Simulation summary

Crystal	Case	Theory	Effective coordination number of Al	Mean bond length of Al [Å]	Effective coordination number of Sc	Mean bond length of Sc [Å]	Effective coordination number of Ga	Mean bond length of Ga [Å]
wurtzite-type Al0.67Sc0.33N with gallium substituted on 8.33% of the cation sites	(0001) layer biaxially strained by +2%, one Al28Sc16Ga4N48 quasirandom cell, no configurational averaging	r²SCAN+rVV10	4.0	1.920	4.1	2.096	4.0	1.972